Hg3Cd8ZrSe12 (mercury cadmium zirconium selenide) (space group P1); DFT-HSE06; calculated band-gap energy: 0.0 eV
Pt4Te3I4 (space group P-1); HSE06+D3; calculated band-gap energy: 1.1 eV
LiNbO3-type magnesium titanate; DFT-r2SCAN; G: 90 GPa; modulus of elasticity in tension: 230 GPa
Hf-Co compound HfCo3 (space group Pm-3m); DFT-r2SCAN; volume: 13 Å^3/atom
Sc3GaN2 (scandium gallium nitride) (space group P6_3/mmc); DFT (LDA); net magnetic moment μ: 0.0 Bohr magnetons per atom
hcp cobalt, O at an interstitial site (O_i); DFT-r2SCAN; binding energy E_b of one inserted O atom: 0.50 eV; partial atomic volume of a single added O atom: 12.7 Å3; net cell magnetic moment change ΔM for one added O atom: 2.73 Bohr magnetons
Ca2IrSi (calcium iridium silicide) (space group R3m); DFT-r2SCAN; volume: 28 Å^3/atom
Mg4Nb2O9 (space group P-3c1), interstitial Na; the study of a defect (r²SCAN, against HSE06's band edges, with one trapped carrier's self-interaction removed); E_form (mid-gap Fermi level, growth conditions favoring the defect): 0.68 eV; formation energy of the interstitial with the Fermi level at midgap, referenced to the pure element: -0.49 eV
SrCaMgP2 (space group Cmc21); r²SCAN+rVV10; ΔH_f: -1.3 eV/atom
YZr2N3 (yttrium zirconium nitride) (space group P-3m1); DFT-r2SCAN; ΔH_f: -2.0 eV/atom
bismuthyl nitrate (space group Aem2); r²SCAN+D4; mass per unit volume: 5.99 g/cm³; signed distance to the hull of all other phases (positive above): 39 meV per atom [lab value: BiO(NO3) (phase not stated): density 4.93 g/cm³ (298 K)]
Sc3C2 (space group R-3m); r²SCAN+D4; net magnetic moment μ: 0.0 Bohr magnetons per atom
Fe-Pd compound FePd4 (space group I4/m); DFT-r2SCAN; formation energy E_f of the most favorable swap defect between two different elements: -0.11 eV
Bi12NiTa3O28 (bismuth nickel tantalum oxide) (space group P1); DFT-r2SCAN (remark: the magnetic order is undecided); net magnetic moment μ: 0.0 Bohr magnetons per atom
Pt-Cu-Al compound Pt2CuAl (space group P4/mmm); DFT-r2SCAN; surface energy for the energetically favored orientation and termination: 1.63 J m⁻²; work function of the most stable termination of the lowest-energy surface: 5.07 eV
Ti3CuO (titanium copper oxide) (space group Cmcm), (010) surface; r²SCAN+rVV10; surface formation energy: 2.3 J m⁻²
Cu15Cd8TiSn8Te16S16 (space group P1), (10-1) surface; r²SCAN+rVV10; surface formation energy: 0.5 J m⁻²
Ti7Nb8C16Sb (space group P-1), spin polarisation off; DFT-r2SCAN; mass per unit volume: 6.61 g/cm³; E_coh per atom: 7.13 eV/atom; density of states at the Fermi level: 0.336 per eV per atom
cobalt chromate (space group Cmcm); DFT-HSE06; calculated band-gap energy: 2.6 eV
AgGeSiP3 (space group Cc); a fit to the RPA's screening (on r²SCAN's bands); inverse range of the dielectric screening: 1.25 Å⁻¹
Co6AlSi (cobalt aluminum silicide) (space group P4/mmm), Rh in dilute solid solution; DFT-r2SCAN; enthalpy of solution of Rh: -0.42 eV; solution energy of Rh at the solubility limit: 0.80 eV; volume change per Rh solute atom: 4.8 Å3
Tb2Pt12Si7 (terbium platinum silicide) (space group P-3); DFT-r2SCAN; mass per unit volume: 14.26 g/cm³; signed distance to the hull of all other phases (positive above): 7 meV per atom; density of states at the Fermi level: 0.23 per eV per atom
Mo3NiB3 (molybdenum nickel boride) (space group Cmcm); DFT-r2SCAN; net magnetic moment μ: 0.0 Bohr magnetons per atom
ScZr2Sb (scandium zirconium antimonide) (space group Cmcm); DFT-r2SCAN; G: 42 GPa; modulus of elasticity in tension: 108 GPa
VAl35As18P18 (space group Pm); r²SCANh; mass per unit volume: 3.10 g/cm³; signed distance to the hull of all other phases (positive above): 26 meV per atom
BaRhSb2 (barium rhodium antimonide) (space group Cmcm); r²SCAN+rVV10; net magnetic moment μ: 0.0 Bohr magnetons per atom
Ti5B6 (space group Cmmm), no spin; r²SCAN+rVV10; ΔH_f: -1.0 eV/atom
YTa3O9 (space group P21/m); DFT (LDA); bulk modulus K: 153 GPa
TlSr8Cu15O16 (thallium strontium copper oxide) (space group C2/m); HSEsol; net magnetic moment μ: 0.0 Bohr magnetons per atom
HfTi2C2 (space group R-3m), interstitial N; DFT-r2SCAN; net cell magnetic moment change ΔM for one added N atom: 0.00 Bohr magnetons
Cd3Te2S (space group P3m1), Fe-on-Cd substitution (Fe_Cd); the study of a defect (r²SCAN+rVV10, against HSE06's band edges); E_form (mid-gap Fermi level, growth conditions favoring the defect): 0.46 eV; mid-gap defect formation energy minimised over sites and allowed chemical potentials: 0.46 eV
calcium tetraboride (space group Pnma); DFT-r2SCAN; bulk modulus K: 153 GPa